Simulation summary

We ran HSE06 on hexagonal yttrium cadmium silicide YCdSi (space group P-62m, hexagonal) and found that its volume is 21.5 A^3/atom.

When Rh3P3I5Br (space group P31m) is calculated with r2SCAN+D3(BJ), the volume is 25.2 A^3/atom.

We ran SOGGA11 on Y3Zn2Ga (space group C2/m) and found that its volume is 24.2 A^3/atom.

We ran HSE06 on tetragonal intermetallic CaSn2Bi (space group P4/mmm, tetragonal) and found that its volume is 28.3 A^3/atom.